DFT results

Calculations on neutral interstitial H (H_i) in In2NP (R3m) (cell size N_atoms = 28) with PBEsol yield a DOS near E_F (about ±0.4 eV) of 0.114 states/eV per atom.
With LAK, we obtain for SnSi2 (Cm) (remark: doubtful) a DOS near E_F (about ±0.4 eV) of 0.040 states/eV per atom.
With GFN1-xTB (tight binding), we obtain for TiMoS2Se2 (P3m1) a DOS near E_F (about ±0.4 eV) of 0.502 states/eV per atom.
With PBE, we obtain for a neutral N vacancy in Zr2N (P42/mnm) (24-atom cell) (remark: doubtful: the average over energy may be far from the value at the Fermi level itself, and can even change the other way) a DOS near E_F (about ±0.4 eV) of 0.622 states/eV per atom.
Calculations on Ba substituting for Th in ThNi2P2 (P4/nmm) (25% Ba) with r2SCAN+rVV10 yield a DOS near E_F (about ±0.4 eV) of 0.377 states/eV per atom.
Calculations on a Bi-on-Ru substitution (Bi_Ru) (site 2 of 2) in Ru3IrO8 (Cmmm) (substituted fraction x = 1/6) with PBE yield a DOS near E_F (about ±0.4 eV) of 0.612 states/eV per atom.
With LDA, we obtain for an Ir-on-Pt substitution (Ir_Pt) (11-fold site) in Pt5SbSi (P4/mmm) (5% Ir substitution) a DOS near E_F (about ±0.4 eV) of 0.369 states/eV per atom.
With r²SCAN, we obtain for a neutral B interstitial in B2 AuZn (Pm-3m) (32-atom cell) a DOS near E_F (about ±0.4 eV) of 0.231 states/eV per atom.
Calculations on tetragonal MoGe2 with r²SCAN yield a DOS near E_F (about ±0.4 eV) of 0.221 states/eV per atom.
With LDA, we obtain for a Si-on-Al substitution (Si_Al) in Hf2CuAl3 (R-3m) (substituted fraction x = 1/12) a DOS near E_F (about ±0.4 eV) of 0.637 states/eV per atom.
With PBE, we obtain for ZrPtSi2 (Pmn21) a DOS near E_F (about ±0.4 eV) of 0.347 states/eV per atom.
With PBE, we obtain for a Ta-on-Mo substitution (Ta_Mo) in MoSiC2 (R3m) (14.3% Ta substitution) a DOS near E_F (about ±0.4 eV) of 0.439 states/eV per atom.